We ran r2SCAN on Rh at the Fe position (Rh(Fe)) in tetragonal AgFe2GaTe4 (I-42m) (1 in 8) (remark: doubtful: the moment doesn't fit the electron count, so bands are partly filled on this k-mesh) and found that its M_tot per cell is 1.105 Bohr magnetons and its maximum site-projected spin moment is 3.355 Bohr magnetons.
We ran PBEsol on a neutral Mo-on-Pt antisite (Mo(Pt)) in monoclinic Mo3Co2PtAl2 (Pm) (32-atom cell) (remark: doubtful) and found that its M_tot per cell is 0.594 Bohr magnetons.
We ran r2SCAN on a neutral K vacancy in K2B2S7 (P-1) (44-atom cell) and found that its M_tot per cell is 0.972 Bohr magnetons and its maximum site-projected spin moment is 0.056 Bohr magnetons.
We ran PBEsol on O substituting for F (next to 2 Li and 2 Mn) in Li2MnF5 (P-1) (1 in 20) and found that its M_tot per cell is 1 Bohr magnetons and its maximum site-projected spin moment is 3.312 Bohr magnetons.